Computed values

HSE06 run on RuPtAl2 [P4/mmm] finished: mean density of states in a window of roughly ±0.4 eV centred on EF = 0.116 states/eV per atom
r²SCAN run on PtRh4Au4 [I4/mmm] finished: enthalpy of formation = 0.14 eV atom⁻¹
PET-MAD-S 1.6 (machine-learned potential) run on Sc6As2PS3 [C2/m] finished: isotropic shear modulus μ (Hill approximation) = 58.41 GPa, aggregate Young's modulus Y (VRH) = 143.0 GPa, highest Gamma-point phonon wavenumber of the calculated cell = 328.5 cm-1, E_mix (ref. Sc2AsS and Sc2PS, both R-3m) = 0.824 meV atom⁻¹, Hill-averaged Poisson ratio = 0.224, longitudinal sound speed in the polycrystalline material = 6.396 km/s
PBEsol on HSE06 bands + SOC run on rocksaline MgMoN2 finished: electron mobility averaged over all directions at room temperature = 152.7 cm2/V·s, basal-plane component of the electron mobility tensor at room temperature = 229.0 cm2/V·s, electron mobility along the c axis at room temperature = 0.007 cm2/V·s, mean mobility of electrons parallel to the strained plane at room temperature = 229.0 cm2/V·s, electron mobility perpendicular to the strained plane at room temperature = 0.007 cm2/V·s, direction-averaged hole drift mobility at room temperature = 498.4 cm2/V·s